Computed values

r2SCAN+D3(BJ) gives C2H12Ga2N2 in #14 a cell volume per atom of 9.4 A^3/atom.

PBEsol gives Rh3Ni7 in #12 (+2% equibiaxial strain in (100)) a cell volume per atom of 11.8 A^3/atom.